Crystal	Symmetry	Case	Functional	Remark	Isotropic component of the ⁹¹Zr hyperfine tensor [MHz]
monoclinic ZrO2	P21/c	Pb on Zr's site, charge -1, spin 1/2, about C1 symmetry, nucleus: Zr with 7 O at 2.00 to 2.28 Å, 3.95 Å from the atom with the most spin	DD-PBE0 on HSE06 geometries	this charge is never the stable one; the isotropic part is numerically unsure by about 3 MHz; the isotropic part lacks core polarization	-3.24